DFT results

1. Ag5AuCd4 intermetallic (P-1): r²SCAN E_f -0.09 eV atom⁻¹
2. TaW4 (R-3m): r²SCAN, from the optical spectrum Drude plasma frequency 6.72 eV
3. rhenium nitride (Re2N) (P63/mmc): PBEsol mean atomic volume 11.3 Å³/atom
4. barium bismuth oxide (BaBi2O5) (Cmcm): r²SCAN E_f -1.58 eV atom⁻¹
5. hafnium zirconium nitride (Hf2ZrN4) (Cmcm), (001) surface plane: r²SCAN+rVV10 (remark: may be polar) specific surface energy 2.23 J m⁻²
6. TiCoGa5 intermetallic (P4/mmm), (113) surface plane, ISPIN = 1: r²SCAN work function φ 4.39 eV
7. karrooite (MgTi2O5) (Cmcm), temperature: 300: r²SCAN+U phonon thermal conductivity in the c direction at 300 K from the BTE with r2SCAN+U force constants 10.76 W m-1 K-1
8. SrLaIr intermetallic (P21/m): r²SCAN density 7.21 g/cc, energy above the convex hull of competing phases 23 meV atom⁻¹, cohesive energy E_c 4.79 eV atom⁻¹, DOS at E_F 0.43 per eV per atom
9. HfNF (P21/c): r²SCAN largest eigenvalue of κ_lat (r2SCAN, phonon BTE, T = 300 K) 8.20 W m-1 K-1
10. lithium barium titanium oxide (Li2Ba6Ti16O39) (C2/m): r²SCANh static dielectric constant ε_0 40.3
11. AgHg2InS4 (Cm): r²SCAN G 14 GPa, Young's modulus 39 GPa
12. NbNi4P2 (P42/mnm): r²SCAN G 93 GPa, Young's modulus 247 GPa
13. La3Mg2Ga9 intermetallic (Immm): r²SCAN mean atomic volume 21.0 Å³/atom
14. Mg3SeS2 (C2/c): r²SCAN magnetic moment 0.00 Bohr magnetons per atom
15. Ag2HgSiSe2S2 (C2): r²SCAN E_f -0.37 eV atom⁻¹
16. strontium aluminum oxide (SrAl4O7) (C2/c), temperature: 300: HSE06 κ_L along the highest-κ_L direction (BTE, HSE06, 300 K) 10.55 W m-1 K-1, isotropic average of κ_l at 300 K in the absence of isotopic disorder (HSE06 Boltzmann transport calculation) 8.19 W m-1 K-1, 4-phonon scattering normalised by total scattering for heat-transporting modes at 300 K (phonon Boltzmann equation, HSE06 hybrid DFT) 5.6 %, HSE06 BTE mean free path Λ_50 at 50% thermal conductivity accumulation at 300 K 50.7 nm, a-axis lattice thermal conductivity at 300 K (BTE, HSE06) 6.90 W m-1 K-1, κ_L along b at 300 K (BTE, HSE06) 7.09 W m-1 K-1
17. BaSe2S (P-421m): derived from AMSET without the carriers' screening of phonons (r²SCAN's bands fitted to HSE06's, with spin-orbit coupling), and from the phonons' Boltzmann equation (r²SCAN+rVV10) ZT_max (n-type, T = 600 K, κ_ph scaled from 300 K) 0.296
18. α′-FeCo: the RPA on formation and cohesion (on r²SCAN's orbitals) cohesive energy in the random-phase approximation 4.34 eV atom⁻¹
19. Fe4Co5 intermetallic (I4/mmm): r²SCAN E_f -0.20 eV atom⁻¹
20. SrB2S4 (P21/c): Boltzmann equation in r²SCAN r2SCAN BTE coherent share of κ_lat at 300 K 13.00 %, r2SCAN Boltzmann-transport lattice thermal conductivity anisotropy (highest/lowest direction) at 300 K 2.07, lowest principal lattice thermal conductivity at 300 K from the phonon Boltzmann equation with r2SCAN force constants 1.42 W m-1 K-1, mean ratio of phonon line width to phonon frequency at 300 K (DFT-BTE, r2SCAN) 1.70 %, Tr(κ_L)/3 (r2SCAN, T = 300 K) 2.14 W m-1 K-1
21. ordered Hf0.5Zr0.5Mo2 (F-43m): r²SCAN unscreened plasma frequency ω_p from the r²SCAN functional 5.12 eV, ρ(300 K) for 8 nm × 8 nm wire from r2SCAN 28.4 μΩ-cm, Ziman resistivity ρ_e-ph at T = 77 K (r²SCAN) 1.66 μΩ-cm, Drude relaxation time at 300 K (r2SCAN) 14.8 fs, r2SCAN relative temperature coefficient of the electron-phonon resistivity, d(ln ρ)/dT, at 300 K 0.371 % per K, ρ_max/ρ_min over crystal directions in r2SCAN 1.00
22. TiSi2O6 (C2/c): r²SCAN largest eigenvalue of κ_lat (r2SCAN, phonon BTE, T = 300 K) 13.76 W m-1 K-1
23. copper magnesium indium telluride (CuMgInTe3) (Cm), temperature: 300, mass of: Te, mass: 32.1: Boltzmann equation in r²SCAN, with Te's mass set to 32.1 share of κ_lat due to interband phonon tunnelling at 300 K (r2SCAN, Boltzmann equation, mass substitution on one element) 1.13 %, four-phonon contribution to the total scattering rate of heat-carrying phonons at 300 K with one element's mass modified (BTE, r2SCAN) 18.0 %, phonon mean free path at 50% cumulative lattice thermal conductivity at 300 K (BTE, r2SCAN, one element's mass changed) 165.4 nm, κ_L along a at 300 K (BTE, r2SCAN, one element's mass modified) 6.23 W m-1 K-1, κ_L along b at 300 K (r2SCAN, phonon BTE, modified mass for one element) 8.42 W m-1 K-1, phonon thermal conductivity in the c direction at 300 K from the BTE with r2SCAN force constants and one element assigned a different mass 6.05 W m-1 K-1
24. aluminum iridium oxide (Al6IrO12) (R-3), temperature: 300, mass of: Al, mass: 114.8: Boltzmann equation in r²SCAN, with Al's mass set to 114.8 (remark: without scattering by spins) Tr(κ_ph)/3 at T = 300 K from the phonon Boltzmann equation at the r2SCAN level, with one atomic species assigned a different mass 8.17 W m-1 K-1, maximum directional κ_L at 300 K from the r2SCAN phonon Boltzmann transport equation with one element's mass modified 8.30 W m-1 K-1, lattice thermal conductivity along the least conductive direction at 300 K (BTE, r2SCAN, one element's atomic mass modified) 8.10 W m-1 K-1, lattice thermal conductivity anisotropy κ_max/κ_min at 300 K with one element's mass changed (BTE, r2SCAN) 1.02, orientationally averaged lattice thermal conductivity κ_l at 300 K with monoisotopic elements and mass substitution on one species (Peierls–Boltzmann equation, r2SCAN) 8.17 W m-1 K-1, κ_L along a at 300 K (BTE, r2SCAN, one element's mass modified) 8.10 W m-1 K-1
25. zirconium silicide (Zr5Si3) (I4/mcm): r²SCAN min. plasma freq. over all directions 1.94 eV, largest plasma energy ħω_p along any direction 3.67 eV, plasma energy along the a direction 1.94 eV, b-axis plasma frequency 1.94 eV, Drude plasma frequency for E ∥ c 3.67 eV, RMS Fermi velocity v_F,rms 3.17 10⁵ m/s
26. Zr2AlN MAX phase: PBEsol incompressibility 151 GPa
27. Fe4Ni5Zn intermetallic (Pmmm), (111) surface plane: r²SCAN specific surface energy 2.30 J m⁻²
28. gadolinium tungsten oxide (Gd6WO12) (R-3): r²SCAN density 8.18 g/cc, energy above the convex hull of competing phases -23 meV atom⁻¹, cohesive energy E_c 6.99 eV atom⁻¹
29. Sc4TiN5 (I4/m), (310) surface: r²SCAN specific surface energy 1.38 J m⁻²
30. Tl2SeCl4 (P4/mmm), (001) surface: r²SCAN specific surface energy 0.14 J m⁻²
31. technetium silicide (Tc5Si) (C2/m), (101) surface plane: r²SCAN specific surface energy 2.42 J m⁻²
32. Zn2GeS4 (I-42m): DD-RSH-CAM with spin-orbit coupling computed energy gap 4.26 eV